bare Ir(111), surface Ir atom (bonded to 9 Ir, and to C of the adsorbate; 0.2 Å above the adsorbate-free surface's top heavy atom) beside intact adsorbed CO, coverage 0.98 per nm² by r2SCAN+rVV10 -> d_min(Ir–Ir) 2.74 Å, longest Ir–Ir bond 2.84 Å, Ir–C(ads) bond length 1.83 Å